When Sr6RhGa2 (space group P-62m) is calculated with BEEF-vdW (remark: doubtful: it includes the strain energy of another functional's geometry), the formation energy from the elements is -0.27 eV per atom.

We ran SOGGA on CaRh2GaSi (space group P4/nmm) (remark: doubtful: it includes the strain energy of another functional's geometry) and found that its formation energy from the elements is -0.86 eV per atom.

When CsVCl6 (space group F-43m) is calculated with r2SCAN, the formation energy from the elements is -1.51 eV per atom.

When Pd2Cu (space group I4/mmm) is calculated with r2SCAN, the formation energy from the elements is -0.09 eV per atom.